{"compound": "bond-breaking step that turns adsorbed CH2CCHCCH into adsorbed CHCCHCCH plus hydrogen adatom on Al/Co-terminated CoAl(110)", "method": "rev-vdW-DF2", "length of the breaking C-H bond in the transition state [Å]": 1.57, "transition-state imaginary-mode wavenumber with immobile slab atoms, sign dropped [cm⁻¹]": 766, "transition-state net Bader charge of the adsorbate [e]": -2.16, "ΔE_ZPE‡ for the forward reaction [eV]": -0.14}
{"compound": "isolated system of one neutral tellurium atom and one neutral bismuth atom", "system": "lowest state found, E(AB) − E(A) − E(B)", "method": "scalar-relativistic PBE0", "remark": "not checked against measurements; lacks spin-orbit coupling, which matters here", "interatomic potential at 2 Å [eV]": 3.884, "interatomic potential at 2.2 Å [eV]": -0.382, "interatomic potential at 2.4 Å [eV]": -2.102}
{"compound": "Si dangling-bond defect of the Si_2O≡Si type near the interface of HfSiO4 on Si(001)", "system": "at a depth of 0.6 Å in Si, measured from interface 2 between its lower (001) face and HfSiO4", "method": "TASK", "remark": "one site in one model; a nearby site is lower; a lower state of another sort isn't counted; the same calculation in HSE06 failed its lab check", "effective U for charge state 0 [eV]": 1.01}
{"compound": "fluorine-terminated m-HfO2(001) with a bridging F density of 7.6 nm⁻²", "system": "surface Hf atom (bonded to 5 O and 2 F; 1.4 Å below the surface's top heavy atom; one of 4 alike)", "method": "r2SCAN ΔSCF on r2SCAN+rVV10 geometries", "remark": "its lab check passed, but had no case like this; one of several forms of this termination; the surface is metastable, as it has a lower form; less sure for a transition metal in a compound", "Hf 4f7/2 binding energy shift relative to the substrate peak [eV]": 0.31, "ΔBE_initial(Hf 4f7/2) vs. substrate peak [eV]": 0.01, "final-state (screening) contribution to the Hf 4f7/2 binding energy shift from the substrate line [eV]": 0.30}
{"compound": "gas-phase ion-pair formation e⁻ + ZrCl3(NHtBu) → ZrCl2(NHtBu)⁺ (rearranged) + Cl⁻ + e⁻", "method": "ωB97M-V//ωB97X-D3(BJ)", "remark": "not checked against measurements", "0 K thermochemical threshold energy [eV]": 8.02}
{"compound": "w-Al0.75Sc0.25N:(Ti,C) with Ti substituting 8.33% of cations and C substituting 8.33% of anions", "system": "zero stress, one Al32Sc12Ti4C4N44 special quasirandom structure (SQS)", "method": "DFT (PBEsol)", "remark": "the same calculation in r2SCAN+rVV10 missed its lab check", "piezoelectric coupling coefficient k_t^2 [%]": 22.5}
{"compound": "WC", "space_group": "No. 187", "system": "isolated [10-10] wire in vacuum, 0.46 nm in diameter,, 8 atoms per unit cell, composition W4C4, T = 300 K, transport along the wire axis", "method": "r2SCAN meta-GGA", "remark": "not checked against measurements; partly reconstructed from the ideal cut", "ballistic conductance for a Fermi level shift of -0.2 eV [G₀]": 0.0363, "ballistic conductance for a Fermi level shift of -0.1 eV [G₀]": 0.0008, "ballistic conductance for a Fermi level shift of +0.1 eV [G₀]": 0.0010, "ballistic conductance for a Fermi level shift of +0.2 eV [G₀]": 0.0474}
{"compound": "the aqueous cleavage of the Si-O bond of SiF3-OGe(OH)3 (a cluster model of SiGe's oxide) by HF2⁻", "system": "3 further explicit waters, etchant at 1 mol/L, associative path", "method": "PBE0-D3(BJ)/SMD//B3LYP-D4", "remark": "this method missed its lab check; the change with temperature is unreliable", "log10 of the per-bond transition state theory rate in s⁻¹ at 80 °C in 1 M etchant": 7.9}